Compound & Space group & Method & Resistivity times mean free path, ρλ (along c) [10⁻¹⁶ Ω m²] \\
\hline
MgSc$_{2}$Pd$_{3}$ & #123 & PBEsol & 7.543 \\
SrAlSi & P4/nmm & PBEsol & 23.55 \\